orthorhombic SrEuSi [Pnma, no. 62] by r2SCAN => mean Bader basin volume V_Bader of Sr 22.9 Å^3, mean Bader basin volume V_Bader of Eu 24.7 Å^3, mean Bader basin volume V_Bader of Si 46.9 Å^3
monoclinic Rb2Pm2PaSe6 [C2/m, no. 12] by r²SCAN+rVV10 shifted to the HSE06 gap (remark: 4f levels left out) => calculated offset of the absorption onset above the band gap 0.05 eV, photon energy at which the direct absorption coefficient reaches 10 μm⁻¹ 4.27 eV, coefficient of direct absorption for 589 nm light 1.1 per μm, photovoltaic efficiency limit of a 0.5 μm film from direct optical transitions 15.4 %
K2InPuCl6 [P21/c] by r²SCAN+rVV10 => local magnetic moment on Pu 4.70 Bohr magnetons
monoclinic FrZn2Br5 [P21/m, no. 11] by r²SCAN+rVV10 => distance to the convex hull 49 meV per atom, density 4.79 g/cc, formation enthalpy with spin-orbit coupling -1.239 eV/atom
triclinic C11H12OS2 [P-1, no. 2] by r²SCAN+rVV10 shifted to the HSE06 gap => index of refraction at 589 nm approximately perpendicular to the bc-plane 1.72, index of refraction at 589 nm along a principal axis tilted 7° from b 1.90, refractive index at 589 nm approximately along c* 2.03
monoclinic Rb2TcI4Br2 [C2/m, no. 12] by r²SCAN+rVV10 => Tc quadrupolar coupling constant C_Q (absolute value) 7.33 MHz, highest zero-field quadrupole resonance frequency of the Tc nuclei 1.20 MHz, V_zz at the Br nucleus 31.5 ×10²¹ V/m², EFG asymmetry parameter η at the Br site 0.02, Br quadrupolar coupling constant C_Q (absolute value) 235 MHz, highest zero-field quadrupole resonance frequency of the Br nuclei 118 MHz
monoclinic PuTiCl6 [C2/m, no. 12] by r²SCAN+U+rVV10 => distance to the convex hull 71 meV per atom, density 3.96 g/cc, formation enthalpy with spin-orbit coupling -2.078 eV/atom
trigonal C6H15BrN3NaO3 [P31c, no. 159] by r²SCAN+rVV10 => distance to the convex hull 130 meV per atom, E_coh 4.17 eV/atom, density 1.93 g/cc